First-principles data

2H-tungsten disulfide, Se replacing S, 1/16 substitution; r2SCAN+rVV10; energy of substitution 0.59 eV
AlSnO3 in P-31m, Zn replacing Al, 1/6 substitution; r2SCAN+D3(BJ); energy of substitution 6.68 eV
Hf3ZrBi2As2 in P3m1, P replacing As (next to 6 Hf), 1/8 substitution; HSE06 hybrid DFT; energy of substitution -0.79 eV
beta1-Cu3Al, Cd replacing Al, 1/8 substitution; DFT (PBEsol); energy of substitution 1.05 eV
Pb4S3Te in Pm, Bi substituting for Pb (site 1 of 4), 1 in 16; optB88-vdW (remark: doubtful: it includes the strain energy of another functional's geometry); energy of substitution 1.00 eV
Ba2F5 in Ibam, Se substituting for F (site 2 of 3), 1 in 20; HSE06 hybrid DFT (remark: doubtful: it includes the strain energy of another functional's geometry); energy of substitution -7.01 eV
Mg3Pb5S8 in Amm2, Be replacing Mg (site 1 of 2), 1/6 substitution; PET-OMat-S (machine-learned potential); energy of substitution 1.64 eV
Cs4Rb2SbBi in P-6m2, Sr substituting for Cs (next to 1 Bi, 4 Cs, 3 Rb and 3 Sb), 1 in 16; PET-OMAD-S+D3(BJ) (machine-learned potential); energy of substitution -0.11 eV
HfRh6Sb in P4/mmm, Ag replacing Rh (site 2 of 2), 1/24 substitution; SevenNet-l3i5 (machine-learned potential); energy of substitution 0.55 eV
2H-YCuO2 in P63/mmc, Ni replacing Cu, 1/8 substitution; vdW-DF-cx (remark: doubtful: it includes the strain energy of another functional's geometry); energy of substitution 0.82 eV
MgSnPAs in I212121, Ga substituting for Sn, 1 in 8; PET-OMAD-S (machine-learned potential); energy of substitution 0.00 eV
ZrTaNb4N6 in P3m1, W replacing Nb (site 4 of 4), 1/16 substitution; PET-OMAD-S (machine-learned potential); energy of substitution 2.20 eV
MgHgZn2Te4 in I-4, B replacing Zn (site 1 of 2), 1/8 substitution; r2SCAN+rVV10 (remark: doubtful); energy of substitution 2.98 eV
MgCdZn2Se4 in Cm, Sb replacing Se (next to 1 Cd, 1 Mg and 2 Zn), 1/16 substitution; HSE06 hybrid DFT (remark: doubtful: it includes the strain energy of another functional's geometry); energy of substitution 2.89 eV
orthorhombic PtSi in Pnma, Mg substituting for Si, 1 in 16; DFT-LDA (remark: doubtful: it includes the strain energy of another functional's geometry); energy of substitution -0.65 eV
BaAg2Bi2 in Cmme, Au substituting for Bi (5-fold site), 1 in 12; PET-OMat-S (machine-learned potential); energy of substitution 0.27 eV
Hf2CSb in R-3m, B substituting for C, 1 in 7; PET-OMat-S (machine-learned potential); energy of substitution 0.49 eV
PdIn6 in P4/mmm, Sn replacing In (site 1 of 3), 1/24 substitution; r2SCAN meta-GGA; energy of substitution 0.31 eV
vanadium oxydifluoride in Pnn2, Mn replacing vanadium, 1/8 substitution; DFT (PBEsol); energy of substitution 2.45 eV
chalcopyrite silver aluminum selenide in I-42d, Pb replacing Al, 1/10 substitution; r2SCAN meta-GGA; energy of substitution 2.30 eV
silver indium selenide in R-3m, Sn replacing In, 1/7 substitution; OFR2 (remark: doubtful: it includes the strain energy of another functional's geometry); energy of substitution 0.22 eV
Co3GaC in Pm-3m, Al replacing Ga, 1/7 substitution; DFT (PBEsol); energy of substitution -0.58 eV
HfNbCS in P-6m2, Ta replacing Nb, 1/8 substitution; r2SCAN+SOC; energy of substitution 0.24 eV
TaIr3 in R-3m, Nb substituting for Ta (site 1 of 2), 1 in 12; HSE06 hybrid DFT; energy of substitution 0.31 eV